{"compound": "tetragonal CuPt5P", "space_group": "P4/mmm", "system": "-1.5% isotropic strain within the (001) plane", "method": "r2SCAN", "lattice parameter along the a axis [angstrom]": 3.814, "c [angstrom]": 7.055, "calculated density [g/cm3]": 17.31, "mean NN distance [angstrom]": 2.498, "distance from copper to the closest atom in its first coordination shell [angstrom]": 2.697, "distance from copper to the furthest atom in its first coordination sphere [angstrom]": 2.793}
{"compound": "cubic GaCu2Mn", "space_group": "Fm-3m", "system": "input cell with Fm-3m symmetry", "method": "LDA", "net spin moment [μB per atom]": 0.8}
{"compound": "Mn2CrB6", "space_group": "P6/mmm", "method": "MACE-MPA-0 (machine-learned potential)", "remark": "without LO-TO splitting", "highest-frequency Γ mode without LO–TO splitting [cm-1]": 1008}
{"compound": "cubic CuAu", "space_group": "Pm-3m", "system": "+1.2% isotropic strain within the (001) plane", "method": "SG4", "density of states N(E) averaged over approximately E_F ± 0.2 eV [states/eV per atom]": 0.302, "average Fermi velocity [10⁵ m/s]": 10.78, "mean in-plane stress σ_∥ (positive = tensile) [GPa]": -0.324}
{"compound": "tetragonal FeRh4La2As3", "space_group": "P-4m2", "method": "HSE06", "net spin moment [μB per atom]": 0.3}
{"compound": "Ti3Mo", "space_group": "I4/mmm", "method": "PBEsol", "formation energy per atom [eV atom⁻¹]": 0.0}
{"compound": "cubic AlRhRuTi", "space_group": "F-43m", "system": "(110)-plane biaxial strain: +2.4%, cell clamped out of plane", "method": "r2SCAN", "mean NN distance [angstrom]": 2.640, "distance from titanium to the closest atom in its first coordination shell [angstrom]": 2.639, "distance from titanium to the furthest atom in its first coordination sphere [angstrom]": 2.686}
{"compound": "rhombohedral TlOsI6", "space_group": "R-3m", "method": "LDA", "density of states N(E) averaged over approximately E_F ± 0.4 eV [states/eV per atom]": 0.752, "highest spin moment of any atom [Bohr magnetons]": 0.703}
{"compound": "tetragonal Ga2Co4WMg", "space_group": "P4/mmm", "method": "MACE-MPA-0 (machine-learned potential)", "elastic stiffness coefficient c44 [GPa]": 103.0, "ν_VRH": 0.338, "speed of sound (longitudinal, polycrystalline) [km/s]": 5.083, "S-wave velocity of the polycrystalline material [km/s]": 2.515, "θ_D from elastic constants [K]": 360.3}
{"compound": "cubic VInF6", "space_group": "Fm-3m", "method": "TPSS", "net spin moment [μB per atom]": 0.2}
{"compound": "rhombohedral SnGeO3", "space_group": "R-3", "system": "-1% uniaxial deformation along [11-20]", "method": "r2SCAN+rVV10", "average strain perpendicular to the loading direction [%]": 0.325}
{"compound": "Hg6S4SeTe", "space_group": "P3m1", "method": "r2SCAN", "calculated density [g/cm3]": 7.539, "mean NN distance [angstrom]": 2.601, "lattice parameter along the a axis [angstrom]": 4.299, "c [angstrom]": 21.17, "mean bond length between the Hg site and its 4 nearest neighbours [angstrom]": 2.641}
{"compound": "monoclinic HgMn2MgSTe3", "space_group": "Pm", "method": "PET-OMat-S (machine-learned potential)", "remark": "not the ground state", "softest optical mode frequency at q = 0 (negative if unstable) [cm-1]": 18.24}
{"compound": "orthorhombic Al6Zn6LuY2", "space_group": "Fmmm", "method": "PET-OMat-S (machine-learned potential)", "Voigt–Reuss–Hill shear modulus [GPa]": 44.12, "Hill-averaged Young's modulus [GPa]": 111.8, "ν_VRH": 0.267, "speed of sound (longitudinal, polycrystalline) [km/s]": 5.043, "S-wave velocity of the polycrystalline material [km/s]": 2.842, "θ_D from elastic constants [K]": 356.7}
{"compound": "hexagonal GaCoNb", "space_group": "P-62m", "method": "PBEsol", "density of states N(E) averaged over approximately E_F ± 0.2 eV [states/eV per atom]": 0.614}
{"compound": "YMn3Ga9", "space_group": "C2/m", "system": "-1.5% uniaxial strain along [001]", "method": "PBEsol", "distance from manganese to the furthest atom in its first coordination sphere [angstrom]": 2.754, "average strain perpendicular to the loading direction [%]": 0.571}